Ti6O11(OH)2 [C2/m]; DFT (r2SCAN); electronic part of the relative permittivity (ε_el) 4.62; ionic dielectric constant ε_ion 16.1; RI 2.15; birefringence Δn 0.149; sub-bandgap reflectance 0.133; electronic part of the polarisability (α_el) 33.2 Å³ per formula unit
Al2CrS4 [P-1], at a temperature of 300 K; DFT (r2SCAN); κ_L along a in a single 100 nm grain 3.0 W m⁻¹ K⁻¹; lattice contribution to the thermal conductivity along b within one grain of size 100 nm 2.7 W m⁻¹ K⁻¹; κ_L along c in a single 100 nm grain 2.3 W m⁻¹ K⁻¹
MnRh2S4 [Fd-3m], at a temperature of 300 K; DFT (r2SCAN); cubic anharmonic force as a percentage of the harmonic force at classical thermal displacements 15; four-phonon share of heat-carrying phonon scattering in per cent 4; tunnelling contribution as a percentage of thermal conductivity 1
LiLaO2 [P21/c], conduction electrons; HSE06 with spin–orbit coupling; absolute Seebeck coefficient S(T = 900 K) at doping level N = 1e+18 cm⁻³ -749 μV/K; absolute Seebeck coefficient S(T = 900 K) at doping level N = 1e+19 cm⁻³ -551 μV/K; absolute Seebeck coefficient S(T = 900 K) at doping level N = 1e+20 cm⁻³ -354 μV/K; absolute Seebeck coefficient S(T = 900 K) at doping level N = 1e+21 cm⁻³ -170 μV/K
Hf2TiPd4As4 [Pm], conduction electrons; HSE06 with spin–orbit coupling; absolute Seebeck coefficient S(T = 300 K) at doping level N = 1e+18 cm⁻³ 2 μV/K; absolute Seebeck coefficient S(T = 300 K) at doping level N = 1e+19 cm⁻³ 1 μV/K; absolute Seebeck coefficient S(T = 300 K) at doping level N = 1e+20 cm⁻³ -6 μV/K; absolute Seebeck coefficient S(T = 300 K) at doping level N = 1e+21 cm⁻³ -30 μV/K
MgHgSe2 [Cm], conduction electrons; HSE06 with spin–orbit coupling; highest power factor normalised by the relaxation time at 300 K 1.5 ×10¹⁰ W/(m K² s); highest power factor normalised by the relaxation time at 600 K 4.1 ×10¹⁰ W/(m K² s); highest power factor normalised by the relaxation time at 900 K 7.3 ×10¹⁰ W/(m K² s)
black phosphorus (P); HSE06 with spin–orbit coupling; intrinsic a-axis thermopower at 300 K 118 μV/K; intrinsic a-axis thermopower at 600 K -87 μV/K; intrinsic a-axis thermopower at 900 K -154 μV/K; intrinsic S_bb(300 K) -284 μV/K; intrinsic S_bb(600 K) -158 μV/K; intrinsic S_bb(900 K) -104 μV/K
SrCu(TeO3)2 [C2/c]; DFT (r2SCAN); rms displacement of Te along the a axis at 298 K 0.108 Å; rms displacement u_rms of Te along [010] at T = 298 K 0.093 Å; rms displacement of Te along c at 298 K 0.100 Å; rms displacement of O along the a axis at 298 K 0.141 Å; rms displacement u_rms of O along [010] at T = 298 K 0.113 Å; rms displacement of O along c at 298 K 0.116 Å
MgZn3Se4 [P-43m], conduction electrons; HSE06 with spin–orbit coupling; absolute Seebeck coefficient S(T = 600 K) at doping level N = 1e+18 cm⁻³ -344 μV/K; absolute Seebeck coefficient S(T = 600 K) at doping level N = 1e+19 cm⁻³ -161 μV/K; absolute Seebeck coefficient S(T = 600 K) at doping level N = 1e+20 cm⁻³ -48 μV/K
KCuF5 [Immm]; DFT (r2SCAN); E_form -1.88 eV atom⁻¹
CsSb(PO4)2 [P-3]; DFT (r2SCAN) (remark: without LO-TO splitting); highest optical phonon frequency at Γ 1279 1/cm
BaYAgTe2Se [Cmcm]; r2SCAN+rVV10; heat capacity per unit mass at constant volume and 298 K 0.219 kJ/(kg K)
BaSr2O3 [P-3m1], electrons; HSE06 with spin–orbit coupling; highest power factor normalised by the relaxation time at 300 K 11 ×10¹⁰ W/(m K² s); highest power factor normalised by the relaxation time at 600 K 30 ×10¹⁰ W/(m K² s); highest power factor normalised by the relaxation time at 900 K 51 ×10¹⁰ W/(m K² s)
Na3Nd2PaTe6 [C2/m]; r2SCAN+rVV10; total mag. moment w/o 4f contribution 1.77 μB per formula unit; magnetization μ₀M without 4f moments 0.053 T; P(E_F) in % without 4f magnetic moments 68
In5As3Se3 [Pmm2], holes; HSE06 with spin–orbit coupling; absolute Seebeck coefficient S(T = 300 K) at doping level N = 1e+18 cm⁻³ 527 μV/K; absolute Seebeck coefficient S(T = 300 K) at doping level N = 1e+19 cm⁻³ 331 μV/K; absolute Seebeck coefficient S(T = 300 K) at doping level N = 1e+20 cm⁻³ 146 μV/K; absolute Seebeck coefficient S(T = 300 K) at doping level N = 1e+21 cm⁻³ 40 μV/K
BeGeSb2 [I-42d]; r2SCAN+rVV10; average phonon frequency of the Be atoms 462 1/cm; average phonon frequency of the Ge atoms 183 1/cm; average phonon frequency of the Sb atoms 127 1/cm
SrIn2P2 [R-3m], conduction electrons; HSE06 with spin–orbit coupling; absolute Seebeck coefficient S(T = 900 K) at doping level N = 1e+18 cm⁻³ -502 μV/K; absolute Seebeck coefficient S(T = 900 K) at doping level N = 1e+19 cm⁻³ -334 μV/K; absolute Seebeck coefficient S(T = 900 K) at doping level N = 1e+20 cm⁻³ -243 μV/K; absolute Seebeck coefficient S(T = 900 K) at doping level N = 1e+21 cm⁻³ -131 μV/K
CaAg2O4 [I41/a]; DFT (r2SCAN) (remark: without LO-TO splitting); highest optical phonon frequency at Γ 609 1/cm
Y2SiO4S [Pbcm]; DFT (r2SCAN); total (electronic + ionic) dielectric constant 15.8
K2SrP4O12 [I-4]; DFT (r2SCAN); K RMS displacement per axis at 298 K 0.152 Å; Sr RMS displacement per axis at 298 K 0.091 Å; P RMS displacement per axis at 298 K 0.090 Å; O RMS displacement per axis at 298 K 0.112 Å
half-Heusler ZrIrAs; DFT (r2SCAN); F_vib including zero-point energy at 50 K 31 meV/atom; F_vib including zero-point energy at 100 K 28 meV/atom; F_vib including zero-point energy at 200 K 10 meV/atom; F_vib including zero-point energy at 298 K -19 meV/atom; F_vib including zero-point energy at 600 K -151 meV/atom; F_vib including zero-point energy at 1000 K -384 meV/atom
Sn3TeS8 [R-3m], holes; HSE06 with spin–orbit coupling; absolute Seebeck coefficient S(T = 600 K) at doping level N = 1e+18 cm⁻³ 697 μV/K; absolute Seebeck coefficient S(T = 600 K) at doping level N = 1e+19 cm⁻³ 499 μV/K; absolute Seebeck coefficient S(T = 600 K) at doping level N = 1e+20 cm⁻³ 301 μV/K; absolute Seebeck coefficient S(T = 600 K) at doping level N = 1e+21 cm⁻³ 106 μV/K
AgAsO3 [R-3], conduction electrons; r2SCAN with spin–orbit coupling (remark: The undoped crystal's own electrons and holes change the coefficient by 10 μV/K or more up to 10¹⁸ per cm³ at 900 K, and the second set's often at heavier doping and lower temperature too. Those values hang on the gap, and on giving electrons and holes the same relaxation time. r2SCAN usually makes a gap too narrow. HSE06 gives these bands a gap of 2.17 eV); absolute Seebeck coefficient S(T = 900 K) at doping level N = 1e+18 cm⁻³ -444 μV/K; absolute Seebeck coefficient S(T = 900 K) at doping level N = 1e+19 cm⁻³ -282 μV/K; absolute Seebeck coefficient S(T = 900 K) at doping level N = 1e+20 cm⁻³ -114 μV/K
MgSe [P63/m], at 300 K; r2SCAN+rVV10; median group speed of heat-carrying modes in the direction of best heat conduction 1.5 km s⁻¹; κ-weighted median phonon lifetime for transport along the most conductive direction 15 ps
Ca2CrZrO6 [P21/c]; r2SCAN+U and HSE06; vibrational frequency with the highest IR intensity 235 1/cm; absolute infrared intensity of the most intense band 2192 km/mol; ΣI_IR 15089 km/mol; highest polar longitudinal optical phonon frequency 784 1/cm
Na2Te2O7 [Imma]; DFT (r2SCAN); average on-site force constant of Na 44 N/m; average on-site force constant of Te 720 N/m; average on-site force constant of O 238 N/m
MgZnGeO4 [P4122], at a temperature of 600 K; DFT (r2SCAN); median free path of the heat carriers 50 nm; median heat-carrier speed 4.0 km s⁻¹; median relaxation time τ of the heat carriers 10 ps
NiCo5O12 [P-1]; r2SCAN+U+rVV10; high-frequency edge of the phonon DOS 710 1/cm; maximum longitudinal phonon frequency at the Gamma point 710 1/cm; average phonon frequency ⟨ω⟩ 460 1/cm; Debye temperature from the mean phonon frequency 882 K; largest phonon band gap 0 1/cm; zero-point energy (ZPE) 85.5 meV/atom
MgIn2N2 [R-3m]; DFT (r2SCAN); ⟨ε_∞⟩ 9.01
Ba2NdNbO6 [C2/m]; DFT (r2SCAN) (remark: 4f levels left out); ΔE_hull 0.0 meV/atom; theoretical density 6.36 g/cm³; vs expt.: Ba2NdNbO6 (Fm-3m): density 6.534 g/cm³
BiTeCl [P63mc]; r2SCAN+rVV10; shortest Bi–Cl distance 2.97 Å; shortest Bi–Te distance 3.01 Å
double perovskite Cs2NaYF6; DFT (r2SCAN); shortest Y–F distance 2.18 Å; shortest Na–F distance 2.34 Å; shortest Cs–F distance 3.19 Å